K3InP2 [No. 72]
functional: HSE06, of the electrons alone, at long wavelengths
double refraction: 0.283
index of refraction (n): 2.364

CdBe4Te5 [No. 82], temperature: 300
functional: r2SCAN+rVV10
maximum directional lattice thermal conductivity at 300 K from the Boltzmann transport equation with r2SCAN: 12.03 W m⁻¹ K⁻¹
isotropic average of the lattice thermal conductivity tensor at 300 K without isotopic disorder (phonon Boltzmann equation, r2SCAN meta-GGA): 12.75 W m⁻¹ K⁻¹
proportion of heat-carrying phonon scattering due to four-phonon interactions in an r2SCAN BTE calculation at 300 K: 7.0 %
phonon mean free path at 50% cumulative lattice thermal conductivity at 300 K (BTE, r2SCAN): 191.5 nm
a-axis lattice thermal conductivity at 300 K (r2SCAN, phonon BTE): 12.03 W m⁻¹ K⁻¹
r2SCAN lattice thermal conductivity κL in the b direction at 300 K from the phonon Boltzmann equation: 12.03 W m⁻¹ K⁻¹

Ba2O [No. 129]
functional: rev-vdW-DF2
E_form: -1.75 eV per atom

CuZnMoO5 [No. 12]
functional: r2SCAN+U
crystallographic density Dx: 4.59 g cm⁻³
formation energy ΔEcp relative to the most competing phases: 51 meV/atom

Cu2ZnGeTeS3 [No. 1]
functional: r2SCAN+rVV10
E_form: -0.44 eV per atom

GaAlN2 [No. 156]
functional: phonons at Γ and the response to a field (r2SCAN)
zero-frequency dielectric constant ε(0) given to AMSET: 9.0
effective polar optical phonon energy: 101 meV

LiBaGe2 [No. 62]
functional: r2SCAN meta-GGA
crystallographic density Dx: 4.68 g cm⁻³
formation energy ΔEcp relative to the most competing phases: -33 meV/atom
cohesion energy: 3.46 eV per atom
electronic density of states at the Fermi level N(EF): 0.22 per eV per atom

(1 0 -2)-oriented Na3GaS3 surface [No. 14]
functional: r2SCAN meta-GGA
specific surface energy: 0.32 J/m2